Within vdW-DF-cx, Mg substituting for Zn (next to 8 Ca) in Ca6AuZn5 (C2/m) (1 in 15) (remark: doubtful: it includes the strain energy of another functional's geometry) is found to have a ΔE_sub of 0.21 eV. Within LDA, Y4ScCu5 (P4/mmm) is found to have a DOS near EF (about ±0.2 eV) of 0.639 states/eV per atom. Within HSE06, Sn substituting for Bi in a sheet of SiBiTe3 (1 in 6) (remark: doubtful: it includes the strain energy of another functional's geometry) is found to have a ΔE_sub of 0.36 eV. Within r2SCAN, Ir3Ru2Zn (P4/mmm, No. 123) is found to have a DOS near EF (about ±0.4 eV) of 0.744 states/eV per atom. Within r2SCAN, the (110) surface of Ni3AgAl4 (P4/mmm) (10.2 Å film) is found to have a work function φ of 4.69 eV. Within HSE06, a neutral native fluorine interstitial in AcF6Ga (R-3m, No. 166) (24-atom cell) is found to have a calculated largest gap near EF of 5.819 eV, a calculated highest occupied to lowest unoccupied eigenvalue gap of 2.276 eV, a total spin magnetic moment of the cell of 1 μ_B and a maximum spin magnetic moment on a single atom of 0.572 μ_B. Within N12, the IrY8Zn2 (110) surface (C2/m, No. 12) (14.5 Å film) is found to have a DOS near EF (about ±0.2 eV) of 1.068 states/eV per atom. Cl substituting for S (site 7 of 7) in W4S7Te (Pm) (1 in 28) was studied in r2SCAN+D3(BJ), where its calculated largest gap near EF equals 0.947 eV and its calculated highest occupied to lowest unoccupied eigenvalue gap equals 0.000 eV. Within HSE06, the (110) surface of ScZrP2 (P4/mmm) (10.5 Å film) (remark: doubtful: it includes the strain energy of another functional's geometry) is found to have a surface energy σ of 0.78 J/m². Within PBEsol, TaW3Mo4Ru4Pt4 (Immm) is found to have an average volume per atom of 14.8 Å^3/atom. Within r2SCAN, FeNiTi2O6 (R3) is found to have a maximum spin magnetic moment on a single atom of 3.704 μ_B and a mixing energy relative to NiTiO3 and FeTiO3 in the R-3 structure of 7.495 meV per atom. the Ba2Pt (11-20) surface (R-3m, No. 166) (9.0 Å film) was studied in HSE06, where its DOS near EF (about ±0.2 eV) equals 0.458 states/eV per atom. Within HSEsol, Ag5ScY4 (P4/mmm, No. 123) is found to have a DOS near EF (about ±0.2 eV) of 0.517 states/eV per atom. A neutral native oxygen interstitial in CaO6PbSn2 (Amm2, No. 38) (30-atom cell, from the pure elements) was studied in LDA (remark: doubtful: it includes the strain energy of another functional's geometry), where its E_f equals -0.09 eV. Within PBEsol+SOC, the BaCo4P4Y (101) surface (P4/mmm, No. 123) (3.5 Å film) (remark: doubtful) is found to have a magnetic moment per atom of 0.25 Bohr magnetons per atom. Sc4SnBiN2 (P-6m2) was studied in PET-OMat-S (machine-learned potential), where its average volume per atom equals 17.6 Å^3/atom.